Simulation summary

Zr2TiHfO8 in P-1, No. 2 / SevenNet-0 (machine-learned potential) (remark: doubtful: the cell and its end members may not have kept one structure) / mixing enthalpy with respect to P21/c HfZrO4 and P21/c TiZrO4: 6.321 meV atom⁻¹